We ran rev-vdW-DF2 on CH2C(O)CHC(C)O/Mo(111) and found that its shortest interfacial C–Mo bond, adsorbate C to surface Mo is 2.10 Å, its shortest interfacial O–Mo bond, adsorbate O to surface Mo is 1.95 Å, its longest C–C bond in the adsorbed species is 1.49 Å and its longest C-O bond length in the adsorbate is 1.38 Å. We ran rev-vdW-DF2 on CH3C(CH2)NH2 adsorbed on Mo/N-terminated β-Mo2N(001) and found that its shortest interfacial C–Mo bond, adsorbate C to surface Mo is 2.31 Å, its shortest interfacial H–Mo bond, adsorbate H to surface Mo is 2.13 Å, its shortest interfacial N–Mo bond, adsorbate N to surface Mo is 2.21 Å, its longest C–C bond in the adsorbed species is 1.53 Å and its C–N bond distance in the adsorbate is 1.49 Å.